* diamond cubic Si, In_Si-V_Si complex, charge -2, spin 1/2, about C2h symmetry, nucleus: Si with 4 Si at 2.35 to 2.37 Å, 2.35 Å from the atom with the most spin, mean of 4 alike: PBEsol on HSE06 geometries (remark: the isotropic part lacks core polarization) ²⁹Si isotropic hyperfine coupling constant 0.54 MHz, b(²⁹Si) (A∥ = a + 2b) -2.12 MHz